Computed values

DFT-PBEsol predicts that cubic HAuO2 (Pa-3) has a density of 10.29 g/cc, a mean nearest-neighbour distance of 1.460 angstrom, a lattice parameter a of 5.295 angstrom and an average of the 6 shortest interatomic distances from the Au site of 2.184 angstrom.
DFT-PBE predicts that tetragonal W3NbC4 (P4/mmm) has a density of 13.51 g/cc, a mean nearest-neighbour distance of 2.187 angstrom, a lattice parameter a of 3.111 angstrom, a lattice constant c of 8.794 angstrom and an average of the 6 shortest interatomic distances from the W site of 2.197 angstrom.
Experimentally, Co3Sn2S2 (rhombohedral, R-3m) has a density of 7.25 g/cm³ (298 K, calculated from X-ray cell). DFT-PBEsol predicts that rhombohedral Co3Sn2S2 (R-3m) (↑↓↑↓ spin stacking of (0001) planes) has a density of 7.587 g/cc and a mean nearest-neighbour distance of 2.281 angstrom.
DFT-PBE predicts that orthorhombic GaAlBP3 (C222_1) has a density of 3.206 g/cc, a mean nearest-neighbour distance of 2.134 angstrom, a lattice parameter a of 5.236 angstrom, a lattice parameter b of 15.41 angstrom, a lattice constant c of 5.146 angstrom and a mean first-shell distance ⟨R⟩ for the P site of 2.023 angstrom.
DFT-PBEsol gives monoclinic Ti3GeO8 (C2) a density of 2.036 g/cc, a mean nearest-neighbour distance of 1.776 angstrom, a lattice parameter a of 8.249 angstrom, a lattice parameter b of 8.250 angstrom, a lattice constant c of 8.249 angstrom and a β angle of the conventional unit cell of 90.01 °.
DFT-PBEsol predicts that cubic Zr2CuSe4 (Fd-3m) (biaxially strained by +1% in the (110) plane) has a density of 5.893 g/cc, a mean nearest-neighbour distance of 2.455 angstrom, a minimum first-shell coordination distance d_min of Se of 2.358 angstrom, a maximum first-shell Se–neighbour separation r_max of 2.359 angstrom and a relative change in the (110) interplanar spacing of -1.145 %.
DFT-PBEsol predicts that tetragonal WVSi4 (P4/mmm) has a density of 7.382 g/cc, a mean nearest-neighbour distance of 2.546 angstrom, a lattice parameter a of 3.164 angstrom, a lattice constant c of 7.798 angstrom and an average of the 10 shortest interatomic distances from the V site of 2.561 angstrom.
Experimentally, Zn3As2 (P42/nmc) has a density of 5.578 g/cm³ (D5_9, tetragonal) and a = 8.33, c = 11.78 Å. DFT-PBEsol gives Zn3As2 (P42/nmc) a density of 5.771 g/cc, a mean nearest-neighbour distance of 2.440 angstrom, a lattice parameter a of 8.279 angstrom, a lattice constant c of 11.62 angstrom and a mean first-shell distance ⟨R⟩ for the As site of 2.492 angstrom.
DFT-PBEsol gives SnGePbSiO8 (Imm2) a density of 7.120 g/cc, a mean nearest-neighbour distance of 1.871 angstrom, a lattice parameter a of 6.443 angstrom, a lattice parameter b of 6.583 angstrom, a lattice constant c of 6.099 angstrom and an average of the 6 shortest interatomic distances from the Pb site of 2.126 angstrom.
DFT-PBE predicts that monoclinic Y3TiO6 (Cm) has a density of 4.852 g/cc, a mean nearest-neighbour distance of 2.104 angstrom, a lattice parameter a of 12.80 angstrom, a lattice parameter b of 3.601 angstrom, a lattice constant c of 6.200 angstrom and a β angle of the conventional unit cell of 100.6 °.
rev-vdW-DF2 gives Ge2Sb2S5 (P-3m1) a density of 4.533 g/cc, a mean nearest-neighbour distance of 2.693 angstrom, a lattice parameter a of 3.874 angstrom, a lattice constant c of 15.48 angstrom and an average of the 3 shortest interatomic distances from the Sb site of 2.668 angstrom.
DFT-PBEsol predicts that cubic LaBiAl2O6 (Fm-3m) has a density of 7.758 g/cc, a mean nearest-neighbour distance of 2.037 angstrom, a lattice parameter a of 7.526 angstrom and an average of the 12 shortest interatomic distances from the Bi site of 2.661 angstrom.
Experimentally, ZrS2 (P-3m1) has a density of 3.87 g/cm³ (hexagonal) and a = 3.662, c = 5.813 Å (octahedral coordination). PBE+D3(BJ) predicts that ZrS2 (P-3m1) has a density of 3.942 g/cc, a mean nearest-neighbour distance of 2.557 angstrom, a lattice parameter a of 3.635 angstrom, a lattice constant c of 5.720 angstrom and an average of the 3 shortest interatomic distances from the S site of 2.557 angstrom.
As measured, ZrN (Fm-3m) has a density of 7.09 g/cm³ (fcc) and a = 4.567 Å (NaCl type). DFT-PBE gives rock-salt ZrN (Fm-3m) a density of 7.255 g/cc, a mean nearest-neighbour distance of 2.292 angstrom, a lattice parameter a of 4.584 angstrom and an average of the 6 shortest interatomic distances from the N site of 2.292 angstrom.
DFT-r2SCAN predicts that rhombohedral IrV2RuO6 (R3) has a density of 7.905 g/cc, a mean nearest-neighbour distance of 1.977 angstrom, a lattice parameter a of 5.043 angstrom, a lattice constant c of 14.05 angstrom and an average of the 6 shortest interatomic distances from the Ir site of 2.061 angstrom.
DFT-PBEsol predicts that tetragonal Sb2Se (I4_1/amd) has a density of 6.385 g/cc, a mean nearest-neighbour distance of 2.847 angstrom, a lattice parameter a of 7.778 angstrom, a lattice constant c of 5.546 angstrom and an average of the 6 shortest interatomic distances from the Sb site of 3.002 angstrom.
DFT-PBEsol gives rhombohedral Ta4VC5 (R-3m) a density of 13.13 g/cc, a mean nearest-neighbour distance of 2.183 angstrom, a lattice parameter a of 3.111 angstrom, a lattice constant c of 37.79 angstrom and an average of the 6 shortest interatomic distances from the V site of 2.129 angstrom.
DFT-PBE gives rhombohedral Cu4S2SeTe (R3m) a density of 5.396 g/cc, a mean nearest-neighbour distance of 2.312 angstrom, a lattice parameter a of 3.810 angstrom, a lattice constant c of 38.54 angstrom and an average of the 4 shortest interatomic distances from the Cu site of 2.371 angstrom.
PBE+D3(BJ) predicts that trigonal TaWSe2S2 (P3m1) has a density of 8.399 g/cc, a mean nearest-neighbour distance of 2.479 angstrom, a lattice parameter a of 3.290 angstrom, a lattice constant c of 12.38 angstrom and an average of the 6 shortest interatomic distances from the Ta site of 2.515 angstrom.
DFT-PBE gives rhombohedral MnMgC2O6 (R-3) a density of 3.283 g/cc, a mean nearest-neighbour distance of 1.473 angstrom, a lattice parameter a of 4.749 angstrom, a lattice constant c of 15.48 angstrom and an average of the 6 shortest interatomic distances from the Mg site of 2.118 angstrom.
DFT-PBE predicts that Rb4Cd2CS2 (P4/mmm) has a density of 3.771 g/cc, a mean nearest-neighbour distance of 3.000 angstrom, a lattice parameter a of 5.142 angstrom, a lattice constant c of 10.71 angstrom and an average of the 5 shortest interatomic distances from the Rb site of 3.278 angstrom.
DFT-PBE gives K3RbSeTe4 (Imm2) a density of 3.367 g/cc, a mean nearest-neighbour distance of 3.084 angstrom, a lattice parameter a of 10.30 angstrom, a lattice parameter b of 10.37 angstrom and a lattice constant c of 14.63 angstrom.
DFT-r2SCAN gives Hf3Cu4Ga2 (P-62m) a density of 11.08 g/cc, a mean nearest-neighbour distance of 2.524 angstrom, a lattice parameter a of 6.407 angstrom, a lattice constant c of 3.918 angstrom and an average of the 9 shortest interatomic distances from the Ga site of 2.673 angstrom.
DFT-PBEsol gives orthorhombic Cu3Pt (Imm2) a density of 12.86 g/cc, a mean nearest-neighbour distance of 2.552 angstrom, a lattice parameter a of 2.712 angstrom, a lattice parameter b of 8.420 angstrom, a lattice constant c of 4.362 angstrom and an average of the 12 shortest interatomic distances from the Cu site of 2.604 angstrom.